1. B at the Σ = 5 (310)[001] symmetric tilt grain boundary in bcc W, 1.26 at/nm² of solute: RPBE (remark: the same calculation in r2SCAN missed its lab check) segregation energy at the most favorable segregation site, referenced to the lowest-energy bulk W site (negative means segregation is favorable) -3.93 eV